OH-terminated m-HfO2(001) (7.6 bridging OH nm⁻²), Hf atom (in C2H6HfN; bonded to N, and to 4 O of the surface) of the adsorbed product of the step O-H* + (O)2Hf(NMe2)2* → (O)3Hf(NMe2)* + HNMe2 (earlier: Hf(NMe2)4 binds at O-H and loses NMe2 as HNMe2, then the grafted group loses NMe2 as HNMe2 to another O-H), at a coverage of 0.95/nm² / PBEsol ΔSCF on r²SCAN+rVV10 geometries (remark: its lab check passed, but had no case like this; the product may have lower forms; less sure for a transition metal in a compound) / core-level Hf 4f7/2 binding-energy shift (relative to the substrate's own line) -0.87 eV